Computed values

nitratine (NaNO3) in R-3c, F substituting for O, 16.7% F; DFT-PBEsol; net spin moment of the cell 1 μB; largest spin moment on one atom 0.190 μB
KScNb2O6 in P4/mmm; DFT (r2SCAN); density of states within about 0.4 eV of the Fermi level 0.473 states/eV per atom
MnCo in P4/mmm, #123; DFT-PBEsol; longitudinal speed of sound in a polycrystal 7.523 km/s; transverse speed of sound in a polycrystal 4.430 km/s; elastic Debye temperature 675.8 K
epsilon-FeSi in P213, #198, (001) surface, 8.8-Å-thick slab; DFT-PBE (remark: doubtful: it includes the strain energy of another functional's geometry); surface energy 2.38 J/m²
4H-SiC, (10-10) surface, H-terminated 8.0 Å slab; DFT-PBE; electron affinity 2.27 eV
ordered In0.6Al0.4P0.6As0.4 in R3m, #160; DFT-PBE; lattice constant a 4.145 Å; lattice constant c 50.92 Å; density 4.216 g/cm³; mean distance to the nearest neighbour 2.505 Å; shortest distance between two atoms 2.374 Å
FeScInS4 in Imma, #74; DFT-PBE; formation energy -0.93 eV per atom
ordered Sn0.5Ge0.5Sb2Te4 in C2/m, #12, sheet, thickness of 2 layers; rev-vdW-DF2; electron affinity 4.45 eV
TiCrC2 in R-3m, #166; DFT-PBEsol; volume 8.9 Å³ per atom
BiSbTe3 in R3m, #160, sheet, 1-layer slab; r2SCAN+D4 (remark: doubtful: it includes the strain energy of another functional's geometry); formation energy -0.14 eV per atom
VCoSi in F-43m, #216, (110) surface, 9.6-Å-thick slab; DFT-PBE; mean distance to the nearest neighbour 2.285 Å; distance between the film's outermost nuclei 7.571 Å; shortest distance between two atoms 2.251 Å
ZrSi3O8 in Cmmm, #65, (010) surface, 9.5-Å-thick slab; DFT-PBE; ionization potential 6.62 eV
HfGeO4 in Cmmm, #65, (010) surface, 6.7-Å-thick slab; HSE06@PBE; theoretical band gap 3.67 eV
BiSbSeTe2 in Cm, #8, neutral vacancy on the Sb sublattice (site 1 of 2), 30 atoms per supercell, pure elements as reference; rev-vdW-DF2; formation energy 1.93 eV
MoO2Br2 in Cc, #9; HSE06@PBE; theoretical smallest direct gap 2.319 eV
La2InScO6 in R3, #146; optB88-vdW; hole mass (harmonic mean over directions) 1.957 m_e
ordered Mg0.4Cd0.2Zn0.4S in R3m, #160, (11-20) surface, 7.9-Å-thick slab; DFT-PBEsol; theoretical smallest direct gap 2.483 eV
ordered HgSe0.75Te0.25 in P3m1, #156, Bi atom occupying a Hg lattice site (site 1 of 4), substitution level 1/16; DFT (r2SCAN); lattice constant a 4.462 Å; lattice constant c 14.71 Å; mean distance from the doped site to its 4 nearest neighbours 2.975 Å; change in volume per atom 2.147 %
GaAlNP in P3m1; PET-OMat-S (machine-learned potential); elastic constant C44 41.74 GPa; Poisson's ratio (Hill average) 0.275; Vickers hardness (empirical estimate) 7.859 GPa; longitudinal speed of sound in a polycrystal 6.741 km/s; transverse speed of sound in a polycrystal 3.754 km/s; elastic Debye temperature 494.6 K
Ta3Hf4TiSi8 in Pmm2, #25; DFT-PBE; formation energy -0.37 eV per atom
SrBi2O6 in P-31m, #162; DFT-PBEsol; shear modulus (Hill average) 35.84 GPa; Young's modulus (Hill average) 93.46 GPa; elastic constant C11 171.2 GPa; elastic constant C12 90.49 GPa; elastic constant C13 47.18 GPa; elastic constant C33 80.16 GPa
6R-PbI2 in R-3m, sheet, 3 layers; HSE06@PBE; ionization potential 6.58 eV
TiSn2NbS8 in P3m1, #156; DFT (LDA); density of states within about 0.4 eV of the Fermi level 0.240 states/eV per atom
MgHgZnS3 in P3m1, #156, (11-20) surface, 7.9-Å-thick slab; DFT (LDA); electron affinity 4.51 eV